crystal & symmetry & case & method & remark & result \\
\hline
tetragonal RuCoGa$_{2}$ & P4/mmm & same cell size and shape as RuPtGa$_{2}$ & DFT (r2SCAN) & - & Drude plasma energy ħω_p along the c axis 5.025 eV; directionally averaged resistivity–mean free path product 13.11 10⁻¹⁶ Ω m²; ab-plane ρ × λ 14.52 10⁻¹⁶ Ω m²; ρ$_{0λ}$ along c 10.97 10⁻¹⁶ Ω m² \\
rhombohedral Zr$_{2}$Cu$_{3}$Si & R$\bar{3}$m & - & DFT (PBEsol) & - & Drude plasma energy ħω_p along the c axis 4.142 eV; directionally averaged resistivity–mean free path product 12.71 10⁻¹⁶ Ω m²; ab-plane ρ × λ 15.60 10⁻¹⁶ Ω m²; ρ$_{0λ}$ along c 9.283 10⁻¹⁶ Ω m²; ν$_{H}$ 0.287; longitudinal wave speed c$_{L}$ in a polycrystal 5.762 km/s \\
tetragonal HfAl$_{2}$Si & I$\bar{4}$m2 & - & DFT (PBEsol) & doubtful & Drude plasma energy ħω_p along the c axis 3.101 eV \\
La3Al & I4/mmm & - & DFT (PBEsol) & doubtful & Drude plasma energy ħω_p along the c axis 4.184 eV \\